Computed values

Calculations on AuSrSi in #187 with rev-vdW-DF2 yield a calculated energy band gap of 0.00 eV.
Calculations on Al3GaAs2Sb2 in #156 with WC yield a calculated energy band gap of 0.00 eV.